{"compound": "Sc6F", "space_group": "P-31m", "system": "ISPIN = 1", "method": "r²SCAN", "ρ_calc [g/cm³]": 3.18, "E_coh [eV per atom]": 4.28, "density of states at the Fermi level [per eV per atom]": 1.537}
{"compound": "ZrGeTe", "space_group": "P4/nmm", "measured": "density = 7.66 g/cm³ (tetragonal, X-ray density)", "method": "GGA-PBEsol", "ρ_calc [g/cm³]": 7.66, "ΔE vs. competing phases [meV per atom]": -79, "density of states at the Fermi level [per eV per atom]": 0.22}
{"compound": "Gd3Pt5", "space_group": "P-62m", "method": "r2SCAN+rVV10", "ρ_calc [g/cm³]": 14.80, "ΔE vs. competing phases [meV per atom]": -11, "E_coh [eV per atom]": 6.62, "density of states at the Fermi level [per eV per atom]": 0.36}
{"compound": "TcHg8As7P8", "space_group": "P1", "method": "r2SCAN+rVV10", "ρ_calc [g/cm³]": 7.25, "E_coh [eV per atom]": 2.50, "density of states at the Fermi level [per eV per atom]": 0.061}
{"compound": "CuZn4Sn3P16O48", "space_group": "P1", "method": "r²SCAN", "ρ_calc [g/cm³]": 3.44, "ΔE vs. competing phases [meV per atom]": 71, "E_coh [eV per atom]": 5.02}
{"compound": "CrSn3Ge8Te12", "space_group": "Cm", "method": "r2SCAN+rVV10", "ρ_calc [g/cm³]": 6.17, "ΔE vs. competing phases [meV per atom]": 81, "E_coh [eV per atom]": 3.28, "density of states at the Fermi level [per eV per atom]": 0.07}
{"compound": "ordered Mg0.8Hg0.2S", "space_group": "R3m", "method": "r²SCAN", "ρ_calc [g/cm³]": 3.26, "ΔE vs. competing phases [meV per atom]": 38, "E_coh [eV per atom]": 3.56}
{"compound": "UAu4", "space_group": "I4/m", "method": "r²SCAN", "ρ_calc [g/cm³]": 16.86, "ΔE vs. competing phases [meV per atom]": -29, "E_coh [eV per atom]": 4.20, "density of states at the Fermi level [per eV per atom]": 0.39}
{"compound": "PrMg5", "space_group": "P6/mmm", "method": "r²SCAN", "ρ_calc [g/cm³]": 2.83, "ΔE vs. competing phases [meV per atom]": 45, "density of states at the Fermi level [per eV per atom]": 0.68}
{"compound": "TiCu3Zn", "space_group": "Pnma", "method": "r²SCAN", "ρ_calc [g/cm³]": 7.92, "ΔE vs. competing phases [meV per atom]": 30, "E_coh [eV per atom]": 3.69, "density of states at the Fermi level [per eV per atom]": 0.33}
{"compound": "Bi4Sb2S9", "space_group": "C2/c", "method": "r2SCAN+rVV10", "ρ_calc [g/cm³]": 5.45, "ΔE vs. competing phases [meV per atom]": 75, "E_coh [eV per atom]": 3.21}
{"compound": "CaAgSb", "space_group": "Pnma", "method": "r²SCAN", "ρ_calc [g/cm³]": 5.98, "ΔE vs. competing phases [meV per atom]": 7, "E_coh [eV per atom]": 3.30}